Computed values

According to PBE0-D3(BJ), the gas-phase reaction AlBr3(PH3) → AlBr3 + PH3 has a reactant Al-P distance to the leaving group of 2.465 Å, a Σ(Wiberg-Mayer bond orders) to the leaving ligand of 0.54, a relaxed force constant of the cleaved bond, before cleavage of 80 N/m, a net charge on the dissociating ligand in the undissociated reactant from Bader analysis of 0.04 e and an unrelaxed electronic dissociation energy of 122 kJ mol⁻¹.